Simulation summary

Compound, Space group, experimental value, Theory, Calculated VBM–CBM gap [eV]
monoclinic Sc3LiNa4F14, C2/m, -, r2SCAN, 6.8
cubic GaRhTiMg, F-43m, -, HSE06, 1.1
tetragonal KInO4H4, I-4, -, HSE06, 5.0
6R-lead(II) iodide, -, "PbI2 (hexagonal, P-3m1): band gap = 2.32 eV (298 K)", HSE06, 3.0
CaGa2Ge2, P-3m1, -, r2SCAN, 0.0
tetragonal zinc tetracyanonickelate, P4/nmm, -, HSE06, 4.4
RbAu3Te2, P-3m1, -, HSE06, 2.1
K2InAlF8, P1, -, HSE06, 7.6
monoclinic AgCs2GeCl5, Cm, -, DD-r²SCANH with spin-orbit coupling, 3.5
tetragonal LiRbS, P4/nmm, -, HSE06, 4.0
LiSn6Te2, P-3m1, -, PBEsol, 0.0
monoclinic Nb2O4IBr, Pm, -, HSE06, 1.5